DFT results

silicon (100) surface in the 2×1 reconstruction with one chlorine atom at each end of every dimer, etch step (*Si)2(*SiCl)SiCl + HCl(g) → (*Si)2SiCl2 + *SiHCl (HCl breaking the Si-Si dimer bond; biaxially strained by +2%), 1.23 nm² cell; HSE06-D3(BJ)//r2SCAN+rVV10 (remark: not checked against measurements); adsorption energy before reaction (negative if bound) -0.16 eV; reaction energy (from the separated reactants to the product) -0.32 eV
Sc,Nb-codoped polar orthorhombic ZrO$_2$ (Pca2₁) with 12.5% Sc and 12.5% Nb on the cation sites, stress-free, one quasi-random Zr24Sc4Nb4O64 cell, uniform polarization reversal through the tetragonal structure; HSE06 on r2SCAN+rVV10 geometries (remark: not checked against measurements); switching barrier 35.9 meV per formula unit
Au [Fm$\bar{3}$m, #225], Zr$_\text{Au}$; r2SCAN + defect scattering theory; residual resistivity in the dilute limit 11.6 μΩ cm per at.%
ScCu$_2$ [I4/mmm, #139], (110) top surface, current in that plane and perpendicular to [1-10], single crystal with fully diffuse surfaces; r2SCAN + a Boltzmann size-effect model (remark: not checked against measurements; its bulk resistivity comes from a calculation that missed its lab check); thin-film resistivity at 295 K (5 nm thick) 32.0 μΩ cm; thin-film resistivity at 295 K (10 nm thick) 23.5 μΩ cm; thin-film resistivity at 295 K (20 nm thick) 18.9 μΩ cm
solid-state Lu(C$_5$H$_5$)$_3$, molecular crystal, space group P212121, 4 formula units per primitive cell, hypothetical packing copied from the Yb analogue; PBE0-D4//rev-vdW-DF2 (remark: the same calculation in rev-vdW-DF2 missed its lab check on differences between like compounds); static sublimation energy (no vibrations) 101.9 kJ/mol; sublimation enthalpy at 298 K 96.4 kJ/mol; D4 dispersion part of the static sublimation energy 103.2 kJ/mol
amorphous In2O3, O atom (bonded to 4 In at 2.13 to 2.30 Å), defect-free, quenched sample 4; r2SCAN with semicore states (remark: such values missed their lab check; a learned potential made the glass); quadrupole coupling C_Q of ¹⁷O -1.71 MHz
hydroxylated monoclinic HfO$_2$($\bar{1}$11) surface (2.3 terminal OH/nm², 2.3 bridging OH/nm²), F atom (bonded to S, and to Hf of the surface) of intact adsorbed SF6, coverage 0.76 per nm²; r2SCAN+rVV10; bond length F-S 1.60 Å; bond length F-Hf (to the surface) 2.59 Å; height above the adsorbate-free surface's top heavy atom 0.6 Å
excess Co atom in non-crystalline GeSe$_2$, charge +1, mean over cells; DFT (r2SCAN) (remark: a learned potential made the glass; the guest binds to a flaw of the glass in some cells); Bader charge of Co (at the start of migration) 0.55 e; net spin moment (at the start of migration) 2 μB; distance from Co to its nearest atom (at the start of migration) 2.37 Å; strain energy of the glass (at the start of migration) 0.89 eV
adsorbed SiBrI on the silicon-terminated (210) surface of TiSi (indexed with b < c < a); rev-vdW-DF2 (remark: this method missed its lab check); formation energy (against HBr(g), SiH4(g), HI(g) and H2(g)) -3.02 eV
W substituting for one Ir atom at a depth of 2.2 Å in Ir(111); rev-vdW-DF2 (remark: this method missed its lab check on pure metals); substitution energy (W taken from solid W, Ir returned to solid Ir) -1.76 eV; segregation energy (from the like site 4.4 Å deep, negative if this site is favored) -0.48 eV
PtF5 [P21/c]; rev-vdW-DF2 (remark: open d shells are described poorly without a U); highest phonon frequency, without LO-TO splitting 656 cm-1; zero-point energy 0.055 eV/atom; vibrational entropy at 298 K per mole of formula units 159.0 J/(mol K)
α-quartz SiO2 [P3221], interstitial K; DFT (r2SCAN); Bader charge of the K atom (defect charge +1) 0.84 e
a-Al$_2$O$_3$ with OH coverage of 7.2 nm⁻², O atom (bonded to O and Al of the surface; accepting an H bond from O) of adsorbed atomic O, coverage 0.90 per nm²; PBEsol ΔSCF on r2SCAN+rVV10 geometries (remark: one small patch, and a learned potential made the glass; the surface is metastable, as it has a lower form; at best metastable, as a reacted form is lower; a bond of the surface opens; less sure, as electrons probably drifted into a level that the hole pulls down); core-level O 1s binding energy (from the vacuum level of the adsorbate-free surface, calibrated to one measured line) 537.45 eV; core-level O 1s binding-energy shift (relative to the substrate's own line) 1.41 eV
amorphous Si$_3$N$_4$ with 4.3×10¹⁴ cm⁻² NH$_2$ and 4.3×10¹⁴ cm⁻² NH, reaction CH3O3S* + H* → MeSO3H at a full inhibitor layer of methanesulfonic acid (bound by MeSO3H + NH2* → CH3SO3* + NH3; 3.4 per nm²), 1.16 nm² cell; transition-state theory on optB88-vdW//r2SCAN+rVV10 (remark: r2SCAN+rVV10 missed its lab check on layers' densities and losses; a lower path may exist; its edge-sharing tetrahedra may be unusually reactive; one patch of a glass that a learned potential made; the slab has a lower form); Arrhenius activation energy of the forward reaction (250 °C) 3.02 eV; log10 of the rate constant of the forward reaction in s⁻¹ (250 °C) -15.5; log10 of the reverse rate constant in s⁻¹ (250 °C) 12.1
amorphous In-Ga-Zn oxide (In:Ga:Zn = 2:1:1), H atom (neighbours Zn at 1.69 Å (which has 4 O), In at 1.91 Å (5 O); nearest O at 2.48 and 2.49 Å) at interstitial H (charge -1; as H on metal; nearest metals Zn at 1.7 Å, In at 1.9 Å, In at 2.6 Å, Zn at 2.7 Å and In at 3.0 Å); DFT (r2SCAN) (remark: such values missed their lab check, which had only other elements; a learned potential made the glass; usually not the lowest form at this charge); quadrupole coupling C_Q of ²H 0.043 MHz; field-gradient asymmetry η 0.50
the gas-phase dissociative ionization e⁻ + Sn(OtBu)2 → Sn(OtBu)⁺ + OtBu + 2 e⁻; r2SCAN-D4//ωB97X-D3(BJ) (remark: not checked against measurements); thermochemical threshold energy at 0 K 9.70 eV
zinc-blende GaSb [F$\bar{4}$3m, #216], Sn$_\text{Ga}$; HSE06 + a hydrogenic model with r2SCAN's band mass (remark: an unsure finite-size correction; spin-orbit coupling matters here, and is left out; this method missed its lab check); transition level above valence band (+1/0) 0.88 eV; transition level below conduction band (+1/0) 0.00 eV
gas-phase reaction SbCl2(NiPr2) → SbCl2 + NiPr2; a collision-limit estimate on ωB97M-V//PBE0-D3(BJ) (remark: not checked against measurements); log10 of an upper bound on the high-pressure rate constant in s⁻¹ (200 °C) -5.4; log10 of an upper bound on the high-pressure rate constant in s⁻¹ (300 °C) -1.0; log10 of an upper bound on the high-pressure rate constant in s⁻¹ (400 °C) 2.2
bare Mo(110), surface Mo atom (bonded to 10 Mo, and to Si of the adsorbate; level with the adsorbate-free surface's top heavy atom; one of 2 alike) beside reacted SiCl4 (split into ClSi (on Mo) and 3 × Cl (on Mo)), coverage 0.89 per nm²; r2SCAN ΔSCF on r2SCAN+rVV10 geometries (remark: its lab check passed, but had no case like this; other products may be lower); core-level Mo 3d5/2 binding energy (from the Fermi level, calibrated to one measured line) 227.54 eV; core-level Mo 3d5/2 binding-energy shift (relative to the substrate's own line) -0.36 eV; initial-state part of the Mo 3d5/2 shift (relative to the substrate's own line) -0.32 eV; final-state (screening) part of the Mo 3d5/2 shift (relative to the substrate's own line) -0.04 eV
dangling bond of N3≡Si• type near the Si$_3$N$_4$ interface with both polar faces of Al$_{0.25}$Ga$_{0.75}$N, 1.0 Å into the amorphous Si3N4 from interface 2, the N face, (000-1), of Al0.25Ga0.75N against Si3N4, total charge 0, reaction: Si• + H2O → Si-OH + H; r2SCAN+rVV10 + transition-state theory with a kT/h prefactor (remark: one path at one site in one model; the released atom ends up bonded, not free; not checked against measurements); log10 of the zero-point-corrected forward rate per second (at 125 °C) 1.0; log10 of the zero-point-corrected forward rate per second (at 400 °C) 6.1; log10 of the zero-point-corrected reverse rate per second (at 125 °C) 4.1; log10 of the zero-point-corrected reverse rate per second (at 400 °C) 7.9
reaction of adsorbed NH$_3$ with adsorbed O to form adsorbed NH$_2$ and adsorbed OH on the Si-terminated (111) facet of CoSi$_2$; rev-vdW-DF2 (remark: not checked against measurements); reaction energy (each species adsorbed separately) -0.56 eV
amorphous Ta$_2$O$_5$ with 4.7×10¹⁴ OH/cm², bis(ethylcyclopentadienyl)ruthenium adsorbed on a full inhibitor layer of butylphosphonic acid (bound by BuPO3H2 + OH* → PC4H10O3* + H2O; 4.7 per nm²), 1.27 nm² cell, gas at 10 Pa; transition-state theory on rev-vdW-DF2//r2SCAN+rVV10 (remark: not checked against measurements; one patch of a glass that a learned potential made; the slab has a lower form; with estimated vibrations); log10 of the equilibrium fractional coverage by the intact molecule, ignoring reactions (250 °C) -9.2
amorphous phase of InGaZnO$_4$ (3 K/ps quench), O atom (bonded to 1 Ga and 2 Zn; 3.02 Å from the defect) at an O vacancy holding one H (charge +1; as H on metal; the missing O was bonded to 3 Ga; nearest metals Ga at 1.6 Å, Ga at 2.1 Å, Ga at 2.7 Å, Ga at 2.8 Å and In at 3.3 Å); HSE06 on r2SCAN geometries (remark: such values missed their lab check; a learned potential made the glass; includes a lasting rearrangement of the glass); quadrupole coupling C_Q of ¹⁷O 3.31 MHz
Ge-centred dangling bond with Si₂Ge back-bonds near the SiO$_2$/Si$_{0.25}$Ge$_{0.75}$(001) interface with Si$_{0.25}$Ge$_{0.75}$ at its own relaxed lattice constant, 1.4 Å into the Si0.25Ge0.75 from interface 1, total charge 0, reaction: Ge• + H2 → Ge-H + H; RPBE + transition-state theory with a kT/h prefactor (remark: one path at one site in one model; the released atom ends up bonded, not free; the same calculation in HSE06 missed its lab check); log10 of the zero-point-corrected forward rate per second (at 125 °C) -4.1; log10 of the zero-point-corrected forward rate per second (at 400 °C) 3.1
bare W(110), reaction Hf(MeCp)2Me(OMe) → Hf(MeCp)2(OMe)* + Me* (Hf(MeCp)2Me(OMe) = methoxo(methyl)bis(methylcyclopentadienyl)hafnium) at a full inhibitor layer of acetic acid (bound by AcOH → C2H3O2* + ½ H2; 7.4 per nm²), less one molecule per cell,, 1.48 nm² cell, gas at 10 Pa; transition-state theory on r2SCAN+rVV10 (remark: not checked against measurements; from a constrained structure, not a true saddle; the inhibitors move aside, over an unknown barrier; with estimated vibrations); log10 of the prefactor of the reaction from the adsorbed state in s⁻¹ (250 °C) 9.7; log10 of the rate constant of the reaction from the adsorbed state in s⁻¹ (250 °C) -26.9
a free-standing (100) film of 6 cation layers cut from polar orthorhombic (Pca21) HfO2, polar axis c, 1×2 cell, bare, doped with 2 Gd for Hf and 1 O vacancy per 51 Å² cell, dopants in the second cation layer; r2SCAN+rVV10 (remark: this method missed its lab check; the doped film is only metastable with the dopants in the middle); segregation energy from the film's middle (negative if favorable) -0.221 eV per Gd
gas-phase abstraction from IrCl(CO)$_3$ by atomic hydrogen to form Ir(CO)$_3$ and HCl; transition-state theory with Eckart tunneling on PBE0-D3(BJ)//ωB97X-D3(BJ) (remark: not checked against measurements; overstated, as the saddle lies below the reactants; strong spin-orbit coupling is left out); log10 of the rate constant in cm³ molecule⁻¹ s⁻¹ (100 °C, high-pressure limit) -8.7; log10 of the rate constant in cm³ molecule⁻¹ s⁻¹ (200 °C, high-pressure limit) -8.6; log10 of the rate constant in cm³ molecule⁻¹ s⁻¹ (300 °C, high-pressure limit) -8.6; log10 of the rate constant in cm³ molecule⁻¹ s⁻¹ (400 °C, high-pressure limit) -8.6
vacancy-compensated Lu-doped Pca2₁ ZrO$_2$, Lu on 18.8% of cation sites and vacancies on 4.69% of O sites, stress-free, one quasi-random Zr26Lu6O61 cell, single domain, axis 1 the long one and 3 along the polarization as counted from fluorite; DFT (r2SCAN) (remark: not checked against measurements; the polar phase is strongly distorted); piezoelectric constant e31 0.43 C/m²; piezoelectric constant e32 -0.81 C/m²; piezoelectric constant e15 0.16 C/m²; piezoelectric constant e24 0.59 C/m²
gas-phase reaction AlH2(SMe) → AlH2 + SMe; PBE0-D3(BJ); Al-S distance to the leaving ligand in the reactant 2.167 Å; total Wiberg-Mayer bond order to the leaving ligand 1.15; relaxed force constant of the bond that breaks 232 N/m; Bader charge on the leaving ligand in the reactant -0.76 e; electronic dissociation energy to unrelaxed fragments 386 kJ/mol
V2N [P-31m], dissolved Ru, rich limits set by the pure elements or spontaneous vacancies, ignoring other compounds; DFT (r2SCAN) (remark: this method missed its lab check; this route is in doubt); equilibrium activation energy of diffusion by V vacancies, from its most stable site (V-rich) 4.96 eV; equilibrium activation energy of diffusion by V vacancies, from its most stable site (N-rich) 3.32 eV
the reaction CH3C(CH)C(CH2)CH3* → CH3C(CH)C(CH)CH3* + H* on Ru(10-11); rev-vdW-DF2 (remark: this method missed its lab check); activation barrier from the adsorbed reactant 0.30 eV
ZnO (wurtzite), Li content 4.17% and Ga content 4.17% of cation sites, stress-free, one quasi-random Zn44Li2Ga2O48 cell, uniform polarization reversal through the layered hexagonal structure; DFT (LDA) (remark: not checked against measurements); switching barrier 110.6 meV per formula unit; energy of the reversed state relative to the start, with the dopants left in place -0.5 meV per formula unit; spontaneous polarization (half the charge switched along c) 88.3 μC/cm²